r2SCAN + T-matrix and Boltzmann transport predicts that a Mo_Si center in 4H-SiC (4H, Si(k) site, q = +2, free-carrier scattering neglected, directionally averaged) (remark: this method missed its lab check on dopants that give free carriers; the defect's scattering is probably a little low) has a defect concentration for a 10% reduction in lattice thermal conductivity at room temperature of 2.2e+18 per cm³ and a defect concentration for a 50% reduction in lattice thermal conductivity at room temperature of 4.8e+19 per cm³.

PBEsol (partly with r2SCAN force constants) + T-matrix and Boltzmann transport gives an As_O center in α-Al2O3 (q = -1, without phonon-carrier scattering, orientational average) (remark: the same calculation in r2SCAN missed its lab check on dopants that give free carriers; the defect's scattering is probably a little low) a defect concentration for a 10% reduction in lattice thermal conductivity at room temperature of 1.5e+19 per cm³ and a defect concentration for a 50% reduction in lattice thermal conductivity at room temperature of 2.3e+20 per cm³.

HSE06 (partly with r2SCAN force constants) + T-matrix and Boltzmann transport predicts that a P_O center in periclase (MgO) (q = -1, no scattering by free electrons or holes) (remark: the same calculation in r2SCAN missed its lab check on dopants that give free carriers; the defect's scattering is probably a little low) has a defect concentration for a 10% reduction in lattice thermal conductivity at room temperature of 2.1e+19 per cm³ and a defect concentration for a 50% reduction in lattice thermal conductivity at room temperature of 3.9e+20 per cm³.

PBEsol (partly with r2SCAN force constants) + T-matrix and Boltzmann transport predicts that As on Zn's site in wurtzite ZnO (space group P63mc) (charge +3, no free-carrier scattering, averaged over directions) (remark: the same calculation in r2SCAN missed its lab check on dopants that give free carriers; the defect's scattering is probably a little low) has a defect concentration for a 10% reduction in lattice thermal conductivity at room temperature of 8.4e+18 per cm³ and a defect concentration for a 50% reduction in lattice thermal conductivity at room temperature of 1.4e+20 per cm³.

HSE06 (partly with r2SCAN force constants) + T-matrix and Boltzmann transport gives a Mg_i center in ZB GaAs (q = +2, no scattering by free electrons or holes) (remark: the same calculation in r2SCAN missed its lab check on dopants that give free carriers; the defect's scattering is probably a little low) a defect concentration for a 10% reduction in lattice thermal conductivity at room temperature of 1.9e+19 per cm³ and a defect concentration for a 50% reduction in lattice thermal conductivity at room temperature of 3.5e+20 per cm³.

PBEsol (partly with r2SCAN force constants) + T-matrix and Boltzmann transport predicts that H on P's site in zinc-blende GaP (space group F-43m) (neutral, H relaxed off the site, like an interstitial beside a vacancy) (remark: the same calculation in r2SCAN missed its lab check) has a defect concentration for a 10% reduction in lattice thermal conductivity at room temperature of 1.6e+18 per cm³ and a defect concentration for a 50% reduction in lattice thermal conductivity at room temperature of 2.8e+19 per cm³.

PBEsol (partly with r2SCAN force constants) + T-matrix and Boltzmann transport gives a Pt_Ga center in hexagonal GaN (uncharged, 3 unpaired electrons per defect, mean over crystal directions) (remark: the same calculation in r2SCAN missed its lab check; leaves out scattering by the defect's spin or reorientation) a defect concentration for a 10% reduction in lattice thermal conductivity at room temperature of 2.2e+18 per cm³ and a defect concentration for a 50% reduction in lattice thermal conductivity at room temperature of 5.7e+19 per cm³.

HSE06 (partly with r2SCAN force constants) + T-matrix and Boltzmann transport predicts that a Sc_In center in ZnInGaO4 (space group No. 160) (ordered supercell, charge state 0, isotropic average) (remark: the same calculation in r2SCAN missed its lab check; the real, disordered material conducts heat much less well) has a defect concentration for a 10% reduction in lattice thermal conductivity at room temperature of 2.2e+20 per cm³.

HSE06 (partly with r2SCAN force constants) + T-matrix and Boltzmann transport predicts that a Ga_B center in cubic BN (uncharged) (remark: the same calculation in r2SCAN missed its lab check) has a defect concentration for a 10% reduction in lattice thermal conductivity at room temperature of 2.9e+18 per cm³ and a defect concentration for a 50% reduction in lattice thermal conductivity at room temperature of 6.1e+19 per cm³.

r2SCAN + T-matrix and Boltzmann transport gives an Y_Ge center in diamond-cubic Ge (q = +1, Y relaxed off-site, no electron–phonon scattering) (remark: this method missed its lab check on dopants that give free carriers; rough, as an atom is too loosely held to be harmonic; sensitive to a small gap between the defect's levels) a defect concentration for a 10% reduction in lattice thermal conductivity at room temperature of 2.3e+18 per cm³ and a defect concentration for a 50% reduction in lattice thermal conductivity at room temperature of 4.5e+19 per cm³.

HSE06 (partly with r2SCAN force constants) + T-matrix and Boltzmann transport predicts that a Gd_In center in zinc blende InP (space group No. 216) (uncharged) (remark: the same calculation in r2SCAN missed its lab check) has a defect concentration for a 10% reduction in lattice thermal conductivity at room temperature of 1.3e+18 per cm³ and a defect concentration for a 50% reduction in lattice thermal conductivity at room temperature of 3.4e+19 per cm³.

HSE06 (partly with r2SCAN force constants) + T-matrix and Boltzmann transport predicts that a W_i center in Si-I (uncharged) (remark: the same calculation in r2SCAN missed its lab check; from a small supercell, whose images affect the defect strongly) has a defect concentration for a 10% reduction in lattice thermal conductivity at room temperature of 1.5e+18 per cm³ and a defect concentration for a 50% reduction in lattice thermal conductivity at room temperature of 2.6e+19 per cm³.

HSE06 (partly with r2SCAN force constants) + T-matrix and Boltzmann transport predicts that a H_i center in monoclinic HfO2 (q = -1, without phonon-carrier scattering, orientational average) (remark: the same calculation in r2SCAN missed its lab check on dopants that give free carriers; the defect's scattering is probably a little low; the host's anharmonic force constants fit less well than usual) has a defect concentration for a 10% reduction in lattice thermal conductivity at room temperature of 6.9e+19 per cm³.

HSE06 (partly with r2SCAN force constants) + T-matrix and Boltzmann transport gives a Hf_Si center in zinc blende GeSi (ordered structure, neutral charge state) (remark: the same calculation in r2SCAN missed its lab check; from a small supercell, whose images affect the defect strongly; the real, disordered material conducts heat much less well) a defect concentration for a 10% reduction in lattice thermal conductivity at room temperature of 5.3e+17 per cm³ and a defect concentration for a 50% reduction in lattice thermal conductivity at room temperature of 1.4e+19 per cm³.

HSE06 (partly with r2SCAN force constants) + T-matrix and Boltzmann transport gives a Mo_B center in c-BP (q = -1, no scattering by free electrons or holes) (remark: the same calculation in r2SCAN missed its lab check on dopants that give free carriers; from a small supercell, whose images affect the defect strongly) a defect concentration for a 10% reduction in lattice thermal conductivity at room temperature of 1e+18 per cm³ and a defect concentration for a 50% reduction in lattice thermal conductivity at room temperature of 2.3e+19 per cm³.

r2SCAN + T-matrix and Boltzmann transport gives a Co_Al center in cubic AlAs (-1 charge state with 3 unpaired e⁻, excluding scattering by free carriers) (remark: this method missed its lab check on dopants that give free carriers; the defect's scattering is probably a little low; leaves out scattering by the defect's spin or reorientation) a defect concentration for a 10% reduction in lattice thermal conductivity at room temperature of 1.3e+19 per cm³ and a defect concentration for a 50% reduction in lattice thermal conductivity at room temperature of 1.8e+20 per cm³.

HSE06 (partly with r2SCAN force constants) + T-matrix and Boltzmann transport gives a B_P center in zinc blende AlP (q = -2, no scattering by free electrons or holes) (remark: the same calculation in r2SCAN missed its lab check on dopants that give free carriers; the defect's scattering is probably a little low) a defect concentration for a 10% reduction in lattice thermal conductivity at room temperature of 3.1e+19 per cm³ and a defect concentration for a 50% reduction in lattice thermal conductivity at room temperature of 5.5e+20 per cm³.

PBEsol (partly with r2SCAN force constants) + T-matrix and Boltzmann transport gives a Pt_Si center in beta-Si3N4 (space group No. 176) (charge state -4, off-center Pt, phonon-carrier scattering neglected, directionally averaged) (remark: the same calculation in r2SCAN missed its lab check on dopants that give free carriers; the defect's scattering is probably a little low; this method makes the pure crystal's conductivity far too high; a defect's relative effect may be much too large) a defect concentration for a 10% reduction in lattice thermal conductivity at room temperature of 1.5e+18 per cm³ and a defect concentration for a 50% reduction in lattice thermal conductivity at room temperature of 2e+19 per cm³.

HSE06 (partly with r2SCAN force constants) + T-matrix and Boltzmann transport predicts that a P_Al center in wurtzite AlN (neutral defect, directionally averaged) (remark: the same calculation in r2SCAN missed its lab check) has a defect concentration for a 10% reduction in lattice thermal conductivity at room temperature of 3.4e+18 per cm³ and a defect concentration for a 50% reduction in lattice thermal conductivity at room temperature of 5.9e+19 per cm³.

HSE06 (partly with r2SCAN force constants) + T-matrix and Boltzmann transport predicts that a Cu_In center in bixbyite In2O3 (neutral defect with 2 unpaired electrons at the In(S6) site) (remark: the same calculation in r2SCAN missed its lab check; leaves out scattering by the defect's spin or reorientation) has a defect concentration for a 10% reduction in lattice thermal conductivity at room temperature of 3.3e+20 per cm³.

HSE06 (partly with r2SCAN force constants) + T-matrix and Boltzmann transport predicts that a Ge_Ga center in corundum-type Ga2O3 (q = +1, without phonon-carrier scattering, orientational average) (remark: the same calculation in r2SCAN missed its lab check on dopants that give free carriers; the defect's scattering is probably a little low) has a defect concentration for a 10% reduction in lattice thermal conductivity at room temperature of 7e+20 per cm³.

r2SCAN + T-matrix and Boltzmann transport gives an As_i center in cubic diamond (C) (+2 charge state with 1 unpaired e⁻, excluding scattering by free carriers) (remark: this method missed its lab check on dopants that give free carriers; leaves out scattering by the defect's spin or reorientation) a defect concentration for a 10% reduction in lattice thermal conductivity at room temperature of 7.4e+17 per cm³ and a defect concentration for a 50% reduction in lattice thermal conductivity at room temperature of 1.1e+19 per cm³.

r2SCAN + T-matrix and Boltzmann transport predicts that interstitial Cr in cubic BAs (space group F-43m) (neutral) (remark: this method missed its lab check) has a defect concentration for a 10% reduction in lattice thermal conductivity at room temperature of 2.6e+17 per cm³ and a defect concentration for a 50% reduction in lattice thermal conductivity at room temperature of 2.7e+18 per cm³.

HSE06 (partly with r2SCAN force constants) + T-matrix and Boltzmann transport gives a Mg_Zr center in monoclinic ZrO2 (q = -2, without phonon-carrier scattering, orientational average) (remark: the same calculation in r2SCAN missed its lab check on dopants that give free carriers; the defect's scattering is probably a little low; the host's anharmonic force constants fit less well than usual) a defect concentration for a 10% reduction in lattice thermal conductivity at room temperature of 6.6e+19 per cm³.